Relaxed structures from a DFT study of Zn on Hf's site near the interface of amorphous HfO2 on amorphous InGaZn4O7

They can include metastable forms and reference structures, such as a clean host or a free molecule. Learned potentials proposed many of the starting structures, and made any amorphous part.

A periodic cell (Ga11Hf39In11O157Zn45), relaxed in r2SCAN:
263
Lattice="11 0 0 0 11 0 0 0 26.5684" pbc="T T T"
O 4.389 8.603 0.152
O 10.942 7.104 0.561
O 2.946 6.467 0.678
In 1.448 2.503 0.857
O 6.772 8.957 0.918
O 9.713 9.484 0.869
Zn 7.34 7.097 1.112
Zn 0.154 10.769 1.054
O 6.171 5.54 1.319
Zn 5.901 1.783 1.432
O 1.275 4.467 1.488
Zn 2.857 8.356 1.462
O 1.861 9.955 1.492
O 5.166 10.971 1.523
In 7.99 10.502 1.587
O 10.847 1.558 2.032
Zn 4.425 6.012 1.981
Zn 3.322 0.055 2.156
Zn 10.166 7.923 2.181
O 7.795 1.435 2.312
O 2.619 1.854 2.482
Zn 5.535 9.135 2.506
O 5.394 3.235 2.577
O 8.894 4.121 2.681
Zn 6.92 4.361 2.702
Ga 9.293 2.357 2.779
O 8.421 7.254 2.782
O 4.24 7.797 2.888
Zn 1.471 5.178 3.225
O 3.452 5.416 3.621
O 7.045 9.955 3.578
Zn 0.981 1.843 3.72
In 3.731 3.211 3.741
O 0.115 6.515 3.655
O 10.256 9.18 3.908
O 3.993 10.586 4.01
In 9.044 5.712 4.122
Zn 5.792 0.24 4.381
O 1.717 3.526 4.449
Zn 8.209 8.693 4.449
O 9.957 1.884 4.519
O 7.087 4.891 4.623
Ga 3.619 7.046 4.616
O 2.192 8.361 4.574
Zn 10.142 10.946 4.719
Ga 0.405 7.966 4.768
O 5.035 2.067 5.031
O 1.27 0.302 5.092
Ga 2.741 10.039 5.17
Zn 6.369 3.371 5.477
O 8.278 7.207 5.667
O 5.051 7.389 5.723
Zn 1.05 4.702 5.919
O 10.05 4.972 5.862
Zn 9.567 3.078 6.108
Zn 6.53 6.153 6.102
O 8.895 10.407 6.104
O 2.384 6.11 6.261
O 6.013 10.855 6.383
Ga 1.188 1.365 6.638
O 0.097 7.955 6.577
O 7.772 2.436 6.732
Zn 4.685 1.317 6.771
Zn 5.366 8.994 6.754
Ga 7.692 0.518 6.938
O 0.465 3.009 6.926
O 5.35 4.51 6.872
O 3.301 9.503 6.885
In 9.465 6.592 7.324
O 2.86 1.144 7.389
Zn 10.2 9.588 7.365
Zn 3.717 5.32 7.472
Zn 2.002 7.691 7.548
O 0.104 0.321 7.708
O 7.62 5.558 7.967
In 6.588 3.679 8.417
O 6.348 8.365 8.36
O 5.238 2.037 8.505
Ga 2.68 10.486 8.465
Zn 0.653 3.902 8.716
O 10.684 5.578 8.717
O 9.4 8.413 8.743
O 7.709 0.293 8.75
O 3.502 6.926 8.835
O 1.473 9.12 8.84
O 2.616 4.166 8.872
Zn 3.333 2.385 9.213
Ga 0.253 0.951 9.444
Zn 4.639 8.38 9.477
Zn 5.764 0.574 9.636
In 6.736 6.49 9.617
O 4.211 10.28 9.592
O 2.06 0.814 9.826
O 10.685 2.621 9.816
In 7.706 9.368 9.805
O 5.352 4.913 10.014
In 10.941 8.964 10.295
Zn 8.291 1.383 10.424
O 7.387 3.148 10.398
In 3.295 5.535 10.433
O 10.116 10.905 10.383
Ga 10.29 5.94 10.451
O 8.44 6.146 10.868
O 6.052 8.026 10.881
O 4.102 2.116 11.049
O 0.563 7.136 11.021
O 6.928 0.012 11.102
Zn 5.601 3.389 11.362
In 3.348 0.018 11.525
O 8.953 8.887 11.493
Zn 8.423 4.301 11.646
O 10.427 4.582 11.714
Zn 10.778 2.659 11.776
O 1.604 9.849 11.93
O 2.308 4.602 12.053
O 3.722 6.921 12.073
Zn 2.077 8 12.143
Zn 9.423 10.649 12.246
O 9.1 1.623 12.29
Zn 2.767 2.698 12.397
Zn 8.302 7.411 12.544
Ga 5.157 7.982 12.63
O 4.742 9.797 12.592
O 1.033 1.881 12.979
Zn 6.438 10.782 12.964
O 5.161 4.047 13.148
Zn 0.517 5.5 13.073
O 6.563 7.038 13.418
O 3.662 0.963 13.478
O 8.192 4.119 13.562
Zn 3.506 5.198 13.568
O 1.391 7.136 13.698
Zn 1.07 10.92 13.713
O 6.55 1.635 13.766
O 10.248 9.991 13.848
Ga 8.285 2.29 13.862
O 9.546 6.671 13.858
Zn 6.503 5.099 13.984
Zn 10.752 8.132 14.31
O 7.252 9.598 14.281
O 2.998 3.264 14.378
O 10.929 4.322 14.649
Zn 4.066 10.259 14.605
Hf 4.832 2.257 14.672
O 4.545 8.229 14.679
O 2.166 9.696 14.832
Hf 1.188 2.804 14.998
O 9.31 1.516 15.18
Hf 9.296 5.326 15.393
O 3.146 5.797 15.401
Hf 2.486 7.732 15.438
Hf 8.849 10.291 15.414
O 0.991 0.944 15.531
Hf 6.536 7.867 15.518
O 7.273 5.913 15.62
O 4.809 0.683 15.976
O 5.143 3.771 16.019
O 0.554 7.566 16.082
O 8.504 8.342 16.126
O 8.224 3.783 16.224
O 10.462 9.872 16.529
O 7.601 0.399 16.586
Zn 1.443 10.442 16.713
O 1.859 3.381 16.823
O 5.367 6.538 17.017
O 5.854 9.094 16.988
Hf 3.425 4.683 17.086
Hf 8.752 2.07 17.201
O 9.725 6.004 17.234
O 2.846 8.682 17.191
Hf 6.607 4.712 17.377
Hf 10.175 8.05 17.498
Hf 5.858 0.049 17.663
O 1.929 0.726 18.003
O 10.249 3.484 18.057
Hf 4.447 7.921 18.167
O 10.1 0.99 18.294
O 7.233 2.814 18.298
O 2.978 6.205 18.338
Hf 0.892 2.285 18.526
O 4.884 4.241 18.486
O 7.623 5.771 18.815
O 8.6 8.617 18.852
O 0.04 9.371 18.853
O 4.707 9.871 18.948
O 7.438 0.22 19.042
O 5.071 1.478 19.202
Hf 9.545 5.103 19.206
O 2.288 3.768 19.276
O 0.298 6.813 19.31
Hf 9.335 10.52 19.597
O 5.586 7.395 19.829
Hf 4.167 3.217 20.081
Hf 1.833 5.662 20.092
Hf 7.188 1.95 20.281
Hf 7.619 7.629 20.256
O 8.625 3.602 20.368
Hf 1.037 8.782 20.417
O 0.599 1.968 20.521
O 2.36 10.333 20.529
Hf 4.332 10.957 20.544
O 2.729 7.559 20.642
O 8.957 1.097 20.844
O 10.924 4.65 20.754
O 8.987 6.388 20.937
O 5.89 3.378 21.108
O 10.877 10.365 21.145
O 3.319 1.656 21.189
O 3.589 5.006 21.201
O 8.357 9.473 21.289
O 6.137 0.502 21.437
Hf 9.975 2.713 21.579
Hf 4.66 7.352 21.66
Hf 1.562 0.71 21.855
O 4.676 9.425 21.883
O 10.948 7.974 22.086
O 6.681 7.97 22.154
O 1.394 5.921 22.326
Hf 10.22 5.876 22.469
O 5.754 5.859 22.645
O 7.876 2.52 22.695
Hf 6.559 10.013 22.707
Hf 9.847 9.843 22.864
O 10.828 1.165 22.977
O 1.744 3.253 22.978
Hf 6.528 4.037 22.955
O 1.693 9.7 23.013
Hf 2.964 4.685 23.148
O 10.302 3.921 23.215
O 3.564 7.235 23.377
O 8.274 5.457 23.452
Hf 1.538 7.697 23.472
O 4.621 3.465 23.636
O 8.249 10.864 23.566
O 2.349 0.991 23.801
O 8.817 8.236 23.791
Hf 7.088 7.054 24.086
O 5.709 0.583 24.242
Hf 0.54 2.466 24.495
O 10.957 6.702 24.493
O 6.034 8.87 24.508
Hf 7.741 1.486 24.661
O 10.784 9.641 24.73
Hf 4.049 1.871 24.855
Zn 9.124 4.12 24.887
O 2.458 5.65 24.885
O 7.164 3.558 24.977
Hf 1.837 10.414 25.011
O 9.525 2.097 25.131
O 5.588 6.096 25.261
O 2.147 8.393 25.297
Hf 3.901 7.144 25.491
O 2.396 2.893 25.611
Hf 9.838 8.071 25.646
O 3.655 0.013 25.776
O 10.975 4.093 25.753
O 8.173 6.978 25.913
O 0.801 0.865 26.055
Hf 5.551 10.166 26.066
O 7.279 0.369 26.322
Zn 5.902 4.394 26.271
O 5.118 2.594 26.381
Hf 1.082 5.63 26.416

A periodic cell (Ga11Hf39In11O157Zn45, charge +2), relaxed in r2SCAN:
263
Lattice="11 0 0 0 11 0 0 0 26.5684" pbc="T T T"
O 4.395 8.576 0.122
O 10.938 7.092 0.55
O 2.947 6.441 0.656
In 1.482 2.488 0.843
O 6.75 8.934 0.943
O 9.713 9.473 0.871
Zn 0.154 10.764 1.044
Zn 7.339 7.083 1.124
O 6.175 5.522 1.314
Zn 5.911 1.77 1.437
Zn 2.869 8.342 1.449
O 1.877 9.948 1.436
O 1.281 4.449 1.471
O 5.183 10.955 1.514
In 7.986 10.484 1.587
O 10.863 1.551 2.013
Zn 4.424 5.996 1.979
Zn 3.33 0.037 2.144
Zn 10.167 7.908 2.185
O 7.801 1.431 2.274
O 2.636 1.837 2.471
Zn 5.529 9.126 2.548
O 5.396 3.227 2.568
O 8.894 4.111 2.676
Zn 6.926 4.346 2.705
Ga 9.302 2.345 2.761
O 8.418 7.242 2.782
O 4.229 7.78 2.875
Zn 1.463 5.159 3.215
O 3.451 5.399 3.611
O 0.115 6.503 3.647
O 7.051 9.95 3.582
Zn 0.984 1.826 3.711
In 3.73 3.201 3.744
O 10.256 9.163 3.912
O 4.004 10.554 3.995
In 9.049 5.699 4.121
Zn 5.794 0.232 4.391
O 1.713 3.512 4.436
O 9.957 1.867 4.503
Zn 8.216 8.695 4.474
O 7.086 4.871 4.617
Ga 3.608 7.022 4.623
O 2.192 8.347 4.57
Zn 10.148 10.932 4.717
Ga 0.406 7.949 4.772
O 5.034 2.059 5.026
O 1.28 0.293 5.091
Ga 2.747 10.022 5.164
Zn 6.377 3.353 5.493
O 8.272 7.186 5.671
O 5.056 7.382 5.707
Zn 1.057 4.683 5.916
O 10.056 4.957 5.86
Zn 9.571 3.061 6.096
Zn 6.527 6.137 6.093
O 8.896 10.384 6.1
O 2.395 6.096 6.254
O 6.013 10.847 6.387
Ga 1.188 1.347 6.642
O 0.096 7.937 6.583
O 7.777 2.421 6.73
Zn 5.371 8.982 6.744
Zn 4.679 1.306 6.768
Ga 7.698 0.504 6.935
O 0.465 2.992 6.928
O 5.361 4.512 6.879
O 3.298 9.494 6.886
In 9.473 6.567 7.325
O 2.859 1.14 7.403
Zn 10.196 9.568 7.368
Zn 3.716 5.305 7.484
Zn 1.999 7.672 7.553
O 0.113 0.295 7.718
O 7.635 5.532 7.972
In 6.595 3.662 8.425
O 6.357 8.358 8.357
O 5.239 2.031 8.501
Ga 2.674 10.47 8.466
O 7.723 0.28 8.749
Zn 0.648 3.886 8.717
O 10.702 5.578 8.73
O 3.503 6.911 8.843
O 9.407 8.401 8.767
O 2.61 4.166 8.884
O 1.485 9.091 8.866
Zn 3.326 2.378 9.199
Zn 4.638 8.377 9.449
Ga 0.246 0.936 9.45
Zn 5.771 0.549 9.598
In 6.732 6.479 9.594
O 4.208 10.272 9.598
O 2.051 0.788 9.835
O 10.687 2.608 9.832
In 7.724 9.36 9.815
O 5.349 4.914 10.037
In 10.943 8.946 10.304
Zn 8.294 1.366 10.437
O 7.373 3.127 10.417
In 3.288 5.531 10.45
O 10.123 10.894 10.417
Ga 10.291 5.922 10.46
O 8.435 6.139 10.866
O 6.05 8.009 10.866
O 4.065 2.145 11.04
O 6.92 0.002 11.083
O 0.543 7.12 11.086
Zn 5.576 3.383 11.373
In 3.326 0.019 11.513
O 8.96 8.901 11.543
Zn 8.415 4.284 11.631
O 10.41 4.568 11.731
Zn 10.774 2.647 11.791
O 1.583 9.844 11.987
O 2.278 4.619 12.087
O 3.689 6.918 12.12
Zn 2.039 7.987 12.207
O 9.092 1.609 12.321
Zn 9.476 10.645 12.294
Zn 2.748 2.703 12.404
Zn 8.306 7.38 12.515
Ga 5.164 7.962 12.575
O 4.737 9.773 12.579
Zn 6.409 10.83 12.916
O 1.018 1.835 13.007
Zn 0.537 5.513 13.066
O 5.129 4.057 13.178
O 3.716 0.997 13.431
O 6.566 7.071 13.421
O 8.165 4.122 13.565
Zn 3.473 5.198 13.609
O 6.522 1.658 13.753
O 1.316 7.19 13.808
Zn 1.057 10.885 13.752
Ga 8.265 2.288 13.88
O 9.523 6.651 13.871
Zn 6.473 5.133 13.977
O 10.201 10.048 14.009
O 7.147 9.664 14.335
O 2.947 3.244 14.405
Zn 10.613 8.15 14.402
Zn 4.198 10.261 14.514
O 10.928 4.273 14.609
Hf 4.801 2.28 14.68
O 4.556 8.21 14.734
O 2.31 9.783 14.811
Hf 1.134 2.72 14.986
O 9.337 1.55 15.205
Hf 9.254 5.22 15.296
O 3.086 5.853 15.427
Hf 8.679 10.41 15.412
Hf 2.476 7.802 15.458
Hf 6.502 7.889 15.519
O 7.285 5.953 15.621
O 1.022 0.868 15.669
O 4.614 0.683 16.005
O 5.094 3.807 16.039
O 8.695 8.5 16.122
O 8.14 3.732 16.211
O 0.534 8.048 16.173
O 7.317 0.645 16.354
Zn 2.151 10.64 16.649
O 1.812 3.427 16.793
O 5.387 6.602 17.002
O 5.926 9.145 17.002
Hf 3.391 4.726 17.095
O 9.774 5.896 17.118
Hf 8.608 2.05 17.233
O 2.948 8.842 17.171
O 9.731 10.549 17.297
Hf 6.593 4.763 17.375
Hf 5.798 0.116 17.633
Hf 10.18 7.862 17.605
O 10.177 0.774 17.999
O 2.163 0.804 18.105
O 10.186 3.254 18.168
Hf 4.483 7.954 18.178
O 2.96 6.306 18.311
O 7.238 2.977 18.376
Hf 1.048 2.342 18.478
O 4.876 4.339 18.489
O 7.551 0.392 18.831
O 7.671 5.819 18.791
O 8.576 8.532 18.839
O 0.079 9.207 18.895
O 4.746 9.896 18.97
O 5.118 1.516 19.189
O 2.327 3.83 19.202
Hf 9.551 5.022 19.205
O 0.173 6.575 19.152
Hf 9.304 10.412 19.559
O 5.565 7.37 19.829
Hf 4.216 3.267 20.074
Hf 1.795 5.673 20.096
Hf 7.224 1.989 20.297
Hf 7.614 7.549 20.253
O 0.641 1.974 20.45
O 8.608 3.657 20.469
Hf 1.112 8.904 20.511
Hf 4.377 0.004 20.552
O 2.405 10.412 20.576
O 9.028 1.138 20.677
O 2.681 7.553 20.677
O 10.947 4.601 20.752
O 8.997 6.345 20.95
O 5.905 3.411 21.108
O 10.862 10.414 21.116
O 3.372 1.72 21.179
O 3.554 4.985 21.204
O 8.367 9.47 21.222
O 6.214 0.479 21.375
Hf 10.028 2.707 21.544
Hf 4.669 7.356 21.68
Hf 1.597 0.808 21.86
O 4.696 9.439 21.872
O 6.696 7.964 22.142
O 10.959 7.955 22.053
O 1.376 5.878 22.322
Hf 10.201 5.855 22.496
O 5.771 5.859 22.622
O 7.84 2.469 22.671
Hf 6.589 9.994 22.684
O 1.708 3.152 22.904
Hf 9.904 9.823 22.861
O 10.833 1.169 22.958
Hf 6.537 4.032 22.966
O 1.619 9.676 22.979
Hf 2.915 4.608 23.136
O 10.29 3.902 23.212
O 3.571 7.241 23.373
O 8.267 5.43 23.488
Hf 1.541 7.658 23.461
O 8.284 10.843 23.522
O 4.613 3.458 23.626
O 2.411 0.94 23.783
O 8.842 8.213 23.762
Hf 7.096 7.056 24.088
O 5.721 0.577 24.21
Hf 0.511 2.452 24.507
O 10.95 6.694 24.48
O 6.064 8.871 24.489
Hf 7.741 1.444 24.635
O 10.776 9.656 24.747
Hf 4.067 1.849 24.845
O 2.434 5.636 24.845
Zn 9.112 4.091 24.898
O 7.162 3.517 24.979
Hf 1.847 10.395 25.001
O 9.52 2.08 25.131
O 5.597 6.075 25.245
O 2.148 8.378 25.276
Hf 3.898 7.108 25.478
O 2.395 2.895 25.561
Hf 9.842 8.074 25.649
O 10.963 4.086 25.739
O 3.668 0.004 25.778
O 8.158 7.011 25.918
O 0.815 0.862 26.032
Hf 5.553 10.144 26.057
O 7.293 0.315 26.291
Zn 5.912 4.38 26.27
O 5.128 2.579 26.387
Hf 1.079 5.618 26.41

A periodic cell (Ga11Hf39In11O157Zn45, net moment 2 μB), relaxed in r2SCAN:
263
Lattice="11 0 0 0 11 0 0 0 26.5684" pbc="T T T"
O 4.38 8.64 0.154
O 10.951 7.135 0.518
O 2.951 6.508 0.676
O 9.731 9.51 0.822
In 1.473 2.505 0.859
O 6.774 8.98 0.909
Zn 7.355 7.12 1.104
Zn 0.186 10.776 1.055
O 6.189 5.556 1.307
Zn 5.906 1.809 1.433
O 1.297 4.477 1.479
Zn 2.876 8.378 1.495
O 5.174 10.997 1.511
O 1.869 9.966 1.553
In 8.005 10.515 1.568
O 10.869 1.571 2.023
Zn 4.441 6.024 1.974
Zn 3.342 0.071 2.176
Zn 10.17 7.931 2.157
O 7.815 1.45 2.284
O 2.637 1.867 2.489
Zn 5.56 9.151 2.515
O 5.399 3.259 2.573
O 8.907 4.127 2.682
Zn 6.931 4.375 2.702
Ga 9.31 2.363 2.778
O 8.437 7.262 2.77
O 4.269 7.804 2.893
Zn 1.484 5.176 3.229
O 3.466 5.426 3.615
O 0.127 6.515 3.627
O 7.076 9.968 3.571
Zn 0.997 1.844 3.727
In 3.752 3.221 3.756
O 10.278 9.183 3.887
O 4.022 10.578 4.01
In 9.05 5.724 4.123
Zn 5.819 0.241 4.389
O 1.731 3.534 4.449
O 9.976 1.876 4.515
Zn 8.235 8.723 4.495
O 7.097 4.88 4.63
Ga 3.649 7.044 4.621
O 2.213 8.351 4.589
Ga 0.418 7.96 4.745
Zn 10.168 10.938 4.732
O 5.052 2.062 5.035
O 1.292 0.297 5.098
Ga 2.77 10.034 5.171
Zn 6.394 3.358 5.497
O 8.282 7.197 5.673
O 5.076 7.38 5.731
Zn 1.065 4.702 5.932
O 10.063 4.965 5.854
Zn 9.584 3.073 6.112
Zn 6.541 6.133 6.115
O 8.915 10.355 6.099
O 2.415 6.09 6.28
O 6.044 10.844 6.379
O 0.091 7.908 6.546
Ga 1.194 1.361 6.647
O 7.797 2.413 6.734
Zn 4.702 1.297 6.774
Zn 5.405 8.983 6.768
Ga 7.729 0.49 6.942
O 0.487 3.014 6.932
O 5.356 4.489 6.895
O 3.36 9.505 6.875
In 9.475 6.569 7.335
O 2.868 1.133 7.389
Zn 10.272 9.556 7.379
Zn 3.726 5.295 7.524
Zn 2.022 7.664 7.522
O 0.037 0.364 7.682
O 7.623 5.528 7.98
In 6.589 3.646 8.441
O 6.381 8.35 8.383
O 5.246 2.007 8.511
Ga 2.699 10.465 8.451
Zn 0.656 3.865 8.742
O 10.651 5.516 8.74
O 1.412 9.14 8.692
O 7.716 0.269 8.752
O 9.44 8.38 8.755
O 2.614 4.16 8.913
O 3.499 6.916 8.874
Zn 3.328 2.365 9.224
Ga 0.233 0.908 9.44
Zn 4.668 8.36 9.483
Zn 5.761 0.535 9.642
In 6.748 6.451 9.633
O 4.202 10.246 9.602
O 2.044 0.777 9.808
In 7.777 9.347 9.814
O 10.708 2.583 9.864
O 5.338 4.894 10.054
In 0.025 8.911 10.293
O 7.374 3.101 10.432
O 10.084 10.857 10.368
Zn 8.301 1.34 10.451
In 3.26 5.54 10.489
Ga 10.318 5.879 10.49
O 8.457 6.088 10.89
O 6.056 7.965 10.897
O 4.08 2.08 11.035
O 0.626 7.048 11.006
O 6.943 10.966 11.093
Zn 5.556 3.353 11.378
O 9 8.839 11.54
In 3.283 10.941 11.535
Zn 8.432 4.236 11.658
O 1.532 9.728 11.715
Zn 10.805 2.58 11.822
O 10.431 4.509 11.761
O 2.306 4.53 12.107
O 3.69 6.872 12.185
O 9.116 1.565 12.34
Zn 2.031 7.98 12.307
Zn 9.52 10.598 12.264
Zn 2.764 2.624 12.448
Zn 8.309 7.343 12.529
Ga 5.163 7.935 12.622
O 4.747 9.743 12.566
Zn 6.383 10.81 12.925
O 1.016 1.736 13.066
Zn 0.593 5.323 13.121
O 5.135 4.012 13.203
O 3.759 0.978 13.417
O 6.581 7.014 13.434
O 8.199 4.087 13.591
Zn 3.471 5.144 13.637
O 6.565 1.632 13.773
O 1.279 7.001 13.803
Ga 8.311 2.262 13.91
O 9.495 6.602 13.913
Zn 1.043 10.817 13.92
Zn 6.511 5.082 13.988
O 10.201 9.992 13.991
Zn 10.655 8.08 14.316
O 2.36 9.476 14.269
O 7.139 9.623 14.326
O 2.915 3.176 14.477
Zn 4.126 10.259 14.556
Hf 4.812 2.258 14.67
O 10.946 4.16 14.714
O 4.611 8.173 14.737
Hf 1.128 2.532 15.061
O 9.427 1.52 15.223
Hf 9.317 5.217 15.379
O 3.094 5.823 15.441
Hf 2.527 7.816 15.366
Hf 8.666 10.403 15.367
Hf 6.516 7.838 15.532
O 7.304 5.898 15.646
O 1.197 0.676 15.777
O 4.676 0.67 15.99
O 5.099 3.789 16.048
O 0.585 8.195 16.075
O 8.627 8.384 16.064
O 8.199 3.725 16.244
O 7.367 0.681 16.346
O 1.837 3.288 16.87
O 5.398 6.598 17.009
O 5.986 9.139 17.018
Hf 3.377 4.686 17.091
O 2.981 8.841 17.076
O 9.866 6.044 17.157
O 9.503 10.153 17.191
Zn 1.66 10.368 17.191
Hf 8.668 2.029 17.264
Hf 6.597 4.74 17.378
Hf 10.228 8.046 17.518
Hf 5.812 0.117 17.595
O 10.214 3.548 18.143
O 10.266 1.078 18.226
Hf 4.471 7.951 18.153
O 2.977 6.288 18.308
O 2.247 0.863 18.358
O 7.256 2.97 18.375
O 4.861 4.317 18.491
Hf 0.877 2.448 18.564
O 0.399 9.482 18.58
O 7.568 0.429 18.814
O 7.649 5.859 18.759
O 4.723 9.92 18.92
O 8.828 8.559 18.993
O 5.122 1.543 19.186
Hf 9.511 5.158 19.226
O 2.29 3.888 19.259
O 0.307 6.956 19.299
Hf 9.364 10.579 19.425
O 5.598 7.458 19.823
Hf 4.181 3.286 20.086
Hf 1.836 5.741 20.109
Hf 7.198 2.028 20.295
Hf 7.629 7.688 20.307
Hf 1.048 8.824 20.337
O 8.61 3.713 20.432
O 2.357 10.426 20.422
Hf 4.349 0.024 20.501
O 0.622 2.068 20.53
O 2.73 7.647 20.633
O 8.996 1.162 20.718
O 10.943 4.746 20.724
O 8.954 6.419 20.972
O 10.844 10.379 20.995
O 5.883 3.442 21.112
O 3.34 1.714 21.183
O 3.592 5.086 21.179
O 8.299 9.559 21.233
O 6.175 0.529 21.361
Hf 9.965 2.751 21.576
Hf 4.668 7.406 21.659
Hf 1.578 0.759 21.822
O 4.663 9.495 21.854
O 10.937 8.027 22.029
O 6.668 8.031 22.167
O 1.404 5.985 22.31
Hf 10.215 5.922 22.49
O 7.866 2.533 22.642
O 5.757 5.904 22.627
Hf 6.541 10.082 22.705
Hf 9.829 9.876 22.768
O 10.836 1.188 22.919
O 1.71 9.769 22.902
O 1.763 3.332 22.988
Hf 6.56 4.091 22.965
O 10.303 3.962 23.195
Hf 2.99 4.755 23.151
O 3.551 7.263 23.352
Hf 1.526 7.775 23.419
O 8.269 5.497 23.461
O 8.259 10.9 23.532
O 4.636 3.524 23.635
O 8.819 8.277 23.744
O 2.348 1.048 23.759
Hf 7.088 7.102 24.087
O 5.719 0.621 24.194
O 10.963 6.749 24.442
Hf 0.552 2.504 24.476
O 6.016 8.908 24.503
O 10.818 9.652 24.624
Hf 7.759 1.514 24.652
Hf 4.065 1.921 24.846
Zn 9.14 4.155 24.901
O 2.475 5.675 24.898
Hf 1.845 10.47 24.949
O 7.183 3.58 24.959
O 9.549 2.108 25.086
O 2.167 8.457 25.236
O 5.585 6.136 25.251
Hf 3.896 7.191 25.482
O 2.396 2.907 25.609
Hf 9.855 8.123 25.606
O 3.658 0.046 25.733
O 10.983 4.127 25.733
O 8.187 7.042 25.893
O 0.814 0.869 26.034
Hf 5.547 10.196 26.069
O 7.289 0.384 26.293
Zn 5.912 4.418 26.258
O 5.125 2.611 26.368
Hf 1.099 5.647 26.424
